Task: estimate the DFT (LDA) result for Cd2GeSiN4 in I-42m (on the lattice of Zn2GeSiN4).
Answer: electron band mass 0.25 m0

Task: estimate the rVV10 result for C2F3N in Cmc21 (at 3 GPa).
Answer: electron band mass 1.93 m0

Q: What does AM05 give for LuAgMo2O8 in P-3m1?
A: The electron band mass is 2.02 m0.

Task: estimate the DFT-HSE06 result for KAu2P in I-42d (-1.5% biaxial strain in the (001) plane) (remark: doubtful).
Answer: electron band mass 0.16 m0

Task: estimate the DFT-PBEsol result for PtF4 in I41md (-0.75% uniaxial strain along [110]) (remark: doubtful: the cells may differ in a second way, such as a distortion that only some of them made, so their differences needn't come from the stated change).
Answer: electron band mass 4.01 m0

Q: What does r2SCAN+D3(BJ) give for potassium tetratitanate in C2/m (at 16 GPa) (remark: doubtful)?
A: The electron band mass is 2.39 m0.

Q: What does DFT-r2SCAN give for Sr3SnS4 in Pm-3m?
A: The electron band mass is 0.13 m0.

Q: What does DFT (LDA) give for KNaSr2Cl6 in R3 (-0.8% biaxial strain in the (10-10) plane)?
A: The electron band mass is 0.42 m0.

Q: What does MS2 give for CaIn2BaCl6 in R3 (on the lattice of CaIn2PbCl6)?
A: The electron band mass is 0.97 m0.

Task: estimate the DFT-PBEsol result for Pd2PtHg2O8 in C2/m.
Answer: electron band mass 1.20 m0

Task: estimate the DFT-r2SCAN result for ScIn3S6 in R-3.
Answer: electron band mass 0.19 m0

Q: What does SCAN+rVV10 give for carbon diselenide in Pbcn (remark: doubtful)?
A: The electron band mass is 1.34 m0.

Q: What does r2SCAN+D3(BJ)-ATM give for C10H8I2N2Pt in C2/c (at 1.5 GPa) (remark: doubtful)?
A: The electron band mass is 2.55 m0.

Q: What does r2SCAN+D3(BJ) give for Se in P21?
A: The electron band mass is 0.92 m0.

Task: estimate the PBEsol+D3(BJ) result for carbon dioxide in P4_2/mnm (at 0.5 GPa).
Answer: electron band mass 0.75 m0

Task: estimate the DFT-PBEsol result for KNaBi2Ti4O12 in Amm2 (remark: doubtful: it relaxed to a cell whose proportions differ from the given one's by over 8%).
Answer: electron band mass 0.87 m0

Task: estimate the DFT-r2SCAN result for CdInGaGeN4 in I-4 (-3% uniaxial strain along [100], other dimensions held).
Answer: electron band mass 0.12 m0

Q: What does DFT-r2SCAN give for FrAgSnCl2F4 in C2 (+0.8% biaxial strain in the (001) plane)?
A: The electron band mass is 0.61 m0.

Task: estimate the rev-vdW-DF2 result for Ga3Se2S in P3m1 (+0.75% biaxial strain in the (0001) plane).
Answer: electron band mass 0.13 m0

Q: What does SCAN+rVV10 give for C7H9NO2S in P1 (at 2 GPa) (remark: doubtful)?
A: The electron band mass is 1.84 m0.

Task: estimate the MN15-L result for In3GaTa4O16 in C2.
Answer: electron band mass 1.01 m0

Task: estimate the DFT-HSE06 result for LiCd2GaS4 in I-4 (+4.5% biaxial strain in the (001) plane).
Answer: electron band mass 0.22 m0

Q: What does SCAN give for Cu4Al2InBS8 in C2 (+0.5% biaxial strain in the (001) plane)?
A: The electron band mass is 0.24 m0.

Q: What does MS1 give for C6H12N3OP in R3m (at 4 GPa)?
A: The electron band mass is 0.96 m0.